Simulation summary

akimotoite (MgSiO3), ruthenium atom occupying a silicon lattice site, 1 in 14 | DFT-r2SCAN | ΔE_sub 6.29 eV
FeB-type ZrGe (001) surface, 10.7 Å film | DFT (LDA) | electronic DOS in a window of about ±0.2 eV centered on the Fermi energy 0.515 states/eV per atom
tetragonal RuHfPb2O6 (I4/m, #87), neutral lead vacancy, 30-atom cell | DFT-r2SCAN | electronic DOS in a window of about ±0.4 eV centered on the Fermi energy 0.164 states/eV per atom | spin polarization ratio near the Fermi energy -97.64 % | total magnetic moment per cell 8 μB | maximum local spin moment 1.592 μB
monoclinic Ni2CoFe3Mn6 (Cm, #8) | MEAM (force field) | polycrystalline transverse sound velocity 2.519 km s⁻¹ | θD from the mean sound velocity 370.2 K
tetragonal Al3Zn (110) surface (P4/mmm, #123), 10.0 Å film | WC (remark: doubtful) | electronic DOS in a window of about ±0.2 eV centered on the Fermi energy 0.342 states/eV per atom
SrHI, selenium atom occupying an iodine lattice site in a sheet, 1 in 8 | DFT (LDA) (remark: doubtful) | conduction band minimum below the vacuum level 5.86 eV
monoclinic HfS3 (P21/m, #11), tellurium atom occupying a hafnium lattice site, 1 in 8 | HISS+SOC | computed largest energy gap near the Fermi level 2.270 eV | computed gap between the highest occupied and lowest unoccupied levels 2.270 eV; vs expt.: undoped HfS3 (ZrSe3 type, P21/m): optical gap 2.8 eV (optical absorption)
orthorhombic Ga4Ag3PdSrBa (I212121, #24) | DFT-r2SCAN | E_form -0.40 eV atom⁻¹